Computed values

sodium thallium chloride (Na₂Tl₂Cl₇) (C2/m)
functional: HSE06
size of the largest magnetic moment inside any thallium atomic sphere: 0.11 μ_B

NaLiTeSe3 (P21/m)
functional: r2SCAN+rVV10 shifted to the HSE06 gap
computed onset energy in excess of the band gap E_g: 0.27 eV
direct optical absorption onset E_onset at 10 μm⁻¹: 1.88 eV
α_dir(589 nm): 20 per μm
ideal solar conversion efficiency of a 0.5 micron thick PV cell without phonon-assisted absorption: 24.9 %